{"formula": "polar o-ZrO2 with 6.25% of the cations replaced by Ce", "case": "(001) film at -3% biaxial strain, one quasi-random Zr30Ce2O64 cell, uniform polarization reversal with the polar and spacer layers swapping roles", "xc": "r2SCAN+rVV10", "volume per cation at the transition state [Å3]": 33.02, "calculated band gap (at the transition state) [eV]": 2.6}
{"formula": "(10-14) surface of NiCl2 with one extra NiCl2 unit", "case": "reaction Ni(PMe3)* + 2 Cl* → NiCl2(PMe3)(g) at the added Ni atom (originally bonded to 4 Cl), 1.44 nm² cell", "xc": "rev-vdW-DF2//r2SCAN+rVV10", "remark": "not checked against measurements; a structure isn't fully relaxed; another spin state is close in energy", "etch product desorption energy [eV]": 1.29}
{"formula": "the gas-phase reaction CH3NC(CH3)NCO → CH3NCCH2 + NHCO", "xc": "ωB97M-V//PBE0-D3(BJ) in PySCF", "remark": "not checked against measurements", "molar enthalpy of reaction at 298 K [kJ mol⁻¹]": 118.5}
{"formula": "hydroxylated monoclinic ZrO2(-111), with 4.5 bridging OH per nm²", "case": "surface Zr atom (bonded to 7 O and H, and to Si of the adsorbate; 1.2 Å below the adsorbate-free surface's top heavy atom) beside reacted SiH2I2 (split into SiH2 (on O and Zr), I (on Zr) and I (with no bond to the surface)), coverage 0.75 per nm²", "xc": "PBEsol ΔSCF on r2SCAN+rVV10 geometries", "remark": "its lab check passed, but had no case like this; its calibration, in a metal, may not carry over; other products may be lower; less sure, as electrons probably drifted into a level that the hole pulls down; less sure for a transition metal in a compound", "Zr 3d5/2 BE (vs. E_vac of the adsorbate-free surface, one-point calibration to experiment) [eV]": 186.01}